ordered In0.75Ga0.25Sb (Pmm2, No. 25) by WC => lowest optical-branch frequency at the BZ center (negative for an imaginary mode) 34.92 cm⁻¹
kesterite Cu2ZnSnSe4 (I-4), +3% shear strain between [110] and [001] by PET-OMAD-S+D3(BJ) (machine-learned potential) => lowest optical-branch frequency at the BZ center (negative for an imaginary mode) 53.49 cm⁻¹
SnZn2Se4 (I-4, No. 82), at p = 3 GPa by DFT (r2SCAN) => lowest optical-branch frequency at the BZ center (negative for an imaginary mode) 70.55 cm⁻¹, mean clamped-ion dielectric constant 7.416, mean long-wavelength refractive index 2.723
SnPbTe2 (R3m, No. 160), +1.2% uniaxial deformation along [1-100] by DFT (r2SCAN) => lowest optical-branch frequency at the BZ center (negative for an imaginary mode) 38.37 cm⁻¹
SnAuCu (I4/mmm, No. 139), +1.5% equibiaxial strain in (001), other strain components zero by hybrid DFT (HSE06) => lowest optical-branch frequency at the BZ center (negative for an imaginary mode) 36.79 cm⁻¹
ordered Cs0.5Rb2.5AuBr2 (C2/m, No. 12), -1.5% (001) biaxial strain by DFT-PBEsol => lowest optical-branch frequency at the BZ center (negative for an imaginary mode) 32.37 cm⁻¹, mean clamped-ion dielectric constant 3.014, mean long-wavelength refractive index 1.736
InSe (C2/m, No. 12), -0.75% (100) biaxial strain by HSE06+D3 => lowest optical-branch frequency at the BZ center (negative for an imaginary mode) 66.35 cm⁻¹
SnCdK2S4 (I-4, No. 82) by optB88-vdW => lowest optical-branch frequency at the BZ center (negative for an imaginary mode) 39.89 cm⁻¹
Ta5HfC6 (P-3m1, No. 164) by PET-OMat-S (machine-learned potential) => lowest optical-branch frequency at the BZ center (negative for an imaginary mode) 71.98 cm⁻¹
NaTaOCl4 (C2), -2.4% biaxial strain in the (100) plane, other dimensions held by r²SCAN+D3(BJ) => lowest optical-branch frequency at the BZ center (negative for an imaginary mode) 29.37 cm⁻¹
Sn3Rh3Zr3Li2Na (Imm2, No. 44), at p = 12 GPa by hybrid DFT (HSE06) => lowest optical-branch frequency at the BZ center (negative for an imaginary mode) 113.5 cm⁻¹
Cd2Hg2SeS2Te (Pm) by SG4 => lowest optical-branch frequency at the BZ center (negative for an imaginary mode) 14.05 cm⁻¹
AlGa3NAs3 (Pm, No. 6) by DFT (LDA) => lowest optical-branch frequency at the BZ center (negative for an imaginary mode) 43.30 cm⁻¹
ordered Mg0.5Hg0.5S (R-3m, No. 166) by DFT (LDA) => lowest optical-branch frequency at the BZ center (negative for an imaginary mode) 81.21 cm⁻¹
CuSrTeF (P4/nmm, No. 129), uniaxially strained by +2.4% along [100], zero transverse strain by DFT-PBEsol => lowest optical-branch frequency at the BZ center (negative for an imaginary mode) -27.49 cm⁻¹
ordered AgGaSe1.5Te0.5 (C2, No. 5) by SOGGA => lowest optical-branch frequency at the BZ center (negative for an imaginary mode) 20.93 cm⁻¹